Computed values

According to PET-OMat-S (machine-learned potential), a neutral Sr vacancy (next to 3 Ca, 12 Rh and 1 Sr) in Sr3CaRh8 intermetallic (Cm) (36-atom simulation cell, with respect to the elemental phases) has a formation enthalpy of 2.66 eV.
At the r2SCAN meta-GGA level, Sc5AgSe6S2 (R3m) shows a cell volume per atom of 24.5 Å^3/atom.
According to r2SCAN meta-GGA, a neutral Y antisite on the Pt site (5-fold site) in Y2Pt3CuGe4 (yttrium platinum copper germanide) (P-4m2) (supercell size: 30 atoms) has an electronic density of states near the Fermi level (within about 0.4 eV) of 0.365 states/eV per atom.
According to DFT-LDA, the (100) face of YCuBC (P4/nmm) (7.1-Å-thick slab) has an electronic density of states near the Fermi level (within about 0.2 eV) of 0.412 states/eV per atom.
According to DFT (PBEsol), Ti substituting for In in PdIn (Pm-3m) (6.25% Ti) has an electronic density of states near the Fermi level (within about 0.4 eV) of 0.456 states/eV per atom.
According to DFT (PBEsol), neutral interstitial H in Nb3WO6 (niobium tungsten oxide) (P1) (30-atom simulation cell, with respect to the elemental phases) (remark: doubtful: it relaxed to a cell whose proportions differ from the given one's by over 8%) has a formation enthalpy of 0.60 eV.
According to r2SCAN meta-GGA, the (110) face of TaVRuAl intermetallic (F-43m) (8.7-Å-thick slab) has a net magnetic moment μ of 0.59 Bohr magnetons per atom.
According to DFT-LDA, a neutral In vacancy (next to 4 P) in In2Al6P5As3 (P3m1) (64-atom simulation cell, with respect to the elemental phases) (remark: doubtful: it includes the strain energy of another functional's geometry) has a formation enthalpy of 3.90 eV.